First-principles data

[r²SCAN] Ba2PrNbO6 (P21/c): ΔEf = -3.27 eV atom⁻¹
[r2SCAN+rVV10] Os1 Sb1 Te1 (P21/c, #14): bulk modulus B = 137 GPa
[r²SCAN] hafnium niobium nickel silicide HfNbNi4Si4 (P4/mmm, #123): computed energy gap = 0.00 eV
[PBE] Heusler Ni2TiGa (Fm-3m, #225): ρ = 7.62 g cm⁻³, formation energy ΔEcp relative to the most competing phases = -36 meV atom⁻¹, atomization energy per atom = 4.90 eV atom⁻¹, total DOS at the Fermi energy = 0.91 per eV per atom
[PBE] Ge1 Pt1 S1 (Pca21, #29): ΔEf = -0.59 eV atom⁻¹
[r2SCAN+rVV10] thallium phosphide TlP (P21/c, #14): average volume per atom = 26.5 Å³ per atom
[r²SCAN] francium aluminum chloride Fr3AlCl6 (P42/m, #84): ion-clamped dielectric constant (r²SCAN) = 2.83
[r2SCAN+U] LiCrTcO4 (P21): average volume per atom = 10.2 Å³ per atom
[r2SCAN+rVV10] Bi1 Cl1 Mg1 O2 (P4mm, #99): ρ = 5.63 g cm⁻³, formation energy ΔEcp relative to the most competing phases = 61 meV atom⁻¹, atomization energy per atom = 4.31 eV atom⁻¹
[r²SCAN] Co2CuGe2 (Pmma): magnetic moment = 0.18 μB/atom
[r²SCAN] AgPbSbS3 (P21/c): ΔEf = -0.39 eV atom⁻¹
[r²SCAN] K2VO(P2O7) (P4bm) (remark: the magnetic order is undecided): magnetic moment = 0.00 μB/atom
[r²SCAN] europium rhodium silicide EuRhSi (P4/nmm, #129): ρ = 7.69 g cm⁻³, formation energy ΔEcp relative to the most competing phases = -26 meV atom⁻¹, atomization energy per atom = 5.02 eV atom⁻¹, total DOS at the Fermi energy = 0.50 per eV per atom
[r2SCAN0] cesium lithium tungsten oxide CsLiWO4 (I-4, #82): computed smallest direct gap = 7.33 eV, computed fundamental gap including spin–orbit effects = 7.32 eV, ρ = 4.52 g cm⁻³, formation energy ΔEcp relative to the most competing phases = -29 meV atom⁻¹
[r2SCAN+D4] CH3PCl3 (Cm): ΔEf = -0.52 eV atom⁻¹
[r2SCAN+rVV10] Bi1 Br1 Ca1 O2 (I4mm, #107): ΔEf = -2.16 eV atom⁻¹